compound	system	theory	remark	result
reaction Hf(NH2)CpCl3* → Hf(NH2)CpCl2* + Cl* on Hf/N-terminated HfN(100)	-	rev-vdW-DF2	-	Hf-Cl bond length in the transition state (breaking bond) 3.18 Å; imaginary frequency of the transition state (magnitude, rigid slab) 84 cm-1; net QTAIM charge on the adsorbate in the transition state -1.21 e; ΔE<sub>ZPE</sub>‡ for the forward reaction 0.00 eV
amorphous Ga<sub>2</sub>O<sub>3</sub> with one O atom replaced by F	-	HSE06	a learned potential made the glass; not checked against measurements; a lower hop is often missed; one hop doesn't show how mobile it is	spread (standard deviation) across sites of the lowest one-hop diffusion barrier of F, charge +1 0.65 eV
gas-phase abstraction MoH2(EtCp)2 + OH → MoH2(cyclo[C(CHCH3)CHCHCHCH])(EtCp) + H2O	-	ωB97X-D3(BJ)	-	Hirshfeld stockholder charge on the first product's molybdenum atom 0.36 e; distance between the newly bonded O and H atoms in the second product 0.96 Å; Mayer bond order (MBO) of the newly formed O–H bond in the second product 1.00; Hirshfeld partial charge q(O) in the second product -0.33 e
porous organosilicate glass (SiCOH) with a CH3:Si ratio of 2:3 (Si<sub>27</sub>C<sub>18</sub>O<sub>45</sub>H<sub>54</sub> model)	reaction Si-CH3 + HBr → Si-Br + CH4 of one molecule with one Si-CH3 bond, initial state with the molecule next to the bond, one site chosen for a low-lying TS, bond length 1.84 Å, attacked Si neighbors: 3 O + 1 C, leaving C neighbors: 3 H + 1 Si, angles to the bond: 111°, 111°, 111°	r2SCAN+rVV10	the glass is a bond-switching model	Si–C distance for the scissile bond (attacked to departing atom) 1.84 Å; r(Si_attacked–Br_molecule) 4.13 Å; distance d(Br–H) between the molecule's Br and the H being transferred 1.44 Å; d(C_leaving–H_transferred) 3.92 Å
free-standing (110) slab of tetragonal (P42/nmc) ZrO<sub>2</sub> with 6 cation layers	indexed with a = 3.6 Å, b = 3.6 Å, c = 5.2 Å, coverage of 1 NH<sub>3</sub> per 26 Å² on each surface	HSE06 on r2SCAN+rVV10 geometries	not checked against measurements; the bare film is only metastable; it may have no barrier to the lower form; only metastable	adsorption energy per NH<sub>3</sub> relative to the bare film (negative if favorable) -0.922 eV
H interstitial in the interfacial region of Al<sub>2</sub>O<sub>3</sub> on In-terminated (001) InAs	2.1 Å into the InAs from interface 2, the lower cation-terminated (001) face of InAs against Al2O3, bonded to 1 As at charge +1, bonded to 1 In at charge -1	HSE06	one site in one model; one charge is only metastable; includes a wider rearrangement of the stack; not converged with the cell's size; a charge may be bound only by the small cell; this method missed its lab check; includes rebonding	defect level above the InAs VBM for a change of charge from 0 to +1 with atoms frozen in the initial-state geometry 0.43 eV; ionic relaxation energy in charge state +1 after a vertical transition from charge state 0 0.61 eV; ΔQ (+1/0) 7.4 amu^½ Å
H<sub>2</sub>O<sub>2</sub>-induced oxidation in water of the Si–Ge linkage in a Si(GeH<sub>3</sub>)(SiH<sub>3</sub>)(OH)–GeH<sub>3</sub> cluster representing SiGe	1 M etchant, +3 explicit H2O, multi-step oxidation	r2SCAN-D4/SMD//B3LYP-D4	this method missed its lab check; the change with temperature is unreliable; ωB97M-V's barriers for Ge and SiGe are far above those from measured etch rates	log10 of the Eyring rate constant per bond (s⁻¹) at 80 °C and 1 M etchant 2.2
HfF<sub>4</sub> (100)	reaction Hf(CF3COO)3* + F* + CF3COOH(g) → Hf(CF3COO)4* + HF(g) at a top Hf atom (originally bonded to 6 F), 1.52 nm² surface cell	RPBE//r2SCAN+rVV10	not checked against measurements; a state may be metastable	reaction energy for uptake of the ligand 1.90 eV
pristine Rh(111) slab	band of the symmetric Rh-C stretch of CH3 bonded to three Rh (one mode per cell) at the reacting site after the step InMe3 → InMe2* + Me*, cell area 1.0 nm²	r2SCAN+rVV10	the product may have lower forms	mean bond distance of the stretching bonds 2.248 Å; Cartesian IFC between the bonded atoms in the bond direction 2.2 eV/Å²
reaction Ru(C6H6)(chd)* → Ru(cyclo[CH2CHCHCHCHCH])(C6H6)* + H* on Al-terminated RuAl(100) precovered with 14.9 Al per nm²	1.61 nm² cell, chd: 1,3-cyclohexadiene	r2SCAN+rVV10//rev-vdW-DF2	the same calculation in rev-vdW-DF2 missed its lab check on clean surfaces' barriers; the barrier may be too high, as the path starts above the reactants' lowest state; the layer is metastable; the barrier may be too low, as DFT didn't follow the whole path	activation barrier relative to the adsorbed reactant 0.66 eV; transition-state energy referenced to the vapor-phase reactant -0.15 eV; E<sub>TS</sub>(covered) − E<sub>TS</sub>(clean), both relative to the gas phase -0.45 eV
one boron atom introduced into the amorphous Ti<sub>35</sub>Al<sub>15</sub>N<sub>50</sub> structure	over-barrier hopping only, averaged over simulation cells	r2SCAN + harmonic transition-state theory	not checked against measurements; the glass itself settled at a site, which makes this unsure; the glass itself settled at a saddle, which makes this unsure; a most stable site has a host atom moved to another place, and a lower one may have been missed; a site's energy may be too low, if the glass itself settled; a cell of the glass isn't fully settled; the settled glass's own saddles weren't calculated, which makes the barrier unsure; for H in metallic glasses such barriers are mostly above the measured ones; a learned potential made the glass; may be off by several orders of magnitude	decimal logarithm of diffusivity D in m²·s⁻¹ at T = 25 °C -57.9; decimal logarithm of diffusivity D in m²·s⁻¹ at T = 100 °C -47.6; decimal logarithm of diffusivity D in m²·s⁻¹ at T = 400 °C -29.4
single niobium solute atom on a substitutional site 4.7 Å below the (111) surface of aluminum	-	rev-vdW-DF2	this method missed its lab check on pure metals	substitution energy E<sub>sub</sub> (Nb on the Al site, elemental solid reference states) -1.14 eV